First-principles data

tetragonal BaPdSn₂Ge (I4mm, tetragonal) was studied in r²SCAN, where its mean interband ε2 from 800 to 2500 nm equals 31.

tetragonal BaScNi₄P₄ (P4/mmm, tetragonal) was studied in r²SCAN, where its mean interband ε2 from 800 to 2500 nm equals 28.

Within r2SCAN+rVV10, rhombohedral NiGaTe (R3̄m, rhombohedral) is found to have a mean interband ε2 from 800 to 2500 nm of 19.

Within r²SCAN, Pd5SiBi (P4/mmm) is found to have a mean interband ε2 from 800 to 2500 nm of 44.

Within r²SCAN, Pd8Zn2As (Immm) is found to have a mean interband ε2 from 800 to 2500 nm of 43.

hexagonal Y₃Sc₃ReTe₂ (P6̄2m, hexagonal) was studied in r²SCAN, where its mean interband ε2 from 800 to 2500 nm equals 29.

La2Rh3PdSb4 (P-4m2) was studied in r²SCAN, where its mean interband ε2 from 800 to 2500 nm equals 26.

tetragonal Pd₄Ag₃Al (I4/mmm, tetragonal) was studied in r²SCAN, where its mean interband ε2 from 800 to 2500 nm equals 31.

rhombohedral IrPt₂Ag (R3̄m, rhombohedral) was studied in r²SCAN, where its mean interband ε2 from 800 to 2500 nm equals 80.

Within r²SCAN, orthorhombic ScAu₂Si (Cmcm, orthorhombic) is found to have a mean interband ε2 from 800 to 2500 nm of 18.

Within r²SCAN, tetragonal LaRuRhAs₂ (I4̄m2, tetragonal) is found to have a mean interband ε2 from 800 to 2500 nm of 23.

Within r²SCAN, TaCrCo (Imma) is found to have a mean interband ε2 from 800 to 2500 nm of 50.

Mg2TiGa (P4/mmm) was studied in r²SCAN, where its mean interband ε2 from 800 to 2500 nm equals 26.

Within r2SCAN+rVV10, monoclinic Th₂IrI₂ (C2/m, monoclinic) is found to have a mean interband ε2 from 800 to 2500 nm of 10.

Within r²SCAN, trigonal Y₄In₂CN (P3̄m1, trigonal) is found to have a mean interband ε2 from 800 to 2500 nm of 20.

monoclinic Sc₆GeSi₂Se₃ (C2/m, monoclinic) was studied in r²SCAN, where its mean interband ε2 from 800 to 2500 nm equals 17.

Within r²SCAN, tetragonal Ti₂VZn (P4/mmm, tetragonal) is found to have a mean interband ε2 from 800 to 2500 nm of 34.

tetragonal Sc₄PS₄ (I4/m, tetragonal) was studied in r²SCAN, where its mean interband ε2 from 800 to 2500 nm equals 2.2.

tetragonal Nb₄Ru₅Al (P4/mmm, tetragonal) was studied in r²SCAN, where its mean interband ε2 from 800 to 2500 nm equals 40.

Within r²SCAN, rhombohedral LaAuAl₄Ge₂ (R3̄m, rhombohedral) is found to have a mean interband ε2 from 800 to 2500 nm of 15.

Within r²SCAN, orthorhombic HfCoZn (Cmcm, orthorhombic) is found to have a mean interband ε2 from 800 to 2500 nm of 27.

orthorhombic Ti₂Co₃Ni₃ (Pmmm, orthorhombic) was studied in r²SCAN, where its mean interband ε2 from 800 to 2500 nm equals 29.

monoclinic La₅Ge₅Si₂ (C2/m, monoclinic) was studied in r²SCAN, where its mean interband ε2 from 800 to 2500 nm equals 31.

tetragonal W₃Si₄ (I4/mmm, tetragonal) was studied in r²SCAN, where its mean interband ε2 from 800 to 2500 nm equals 21.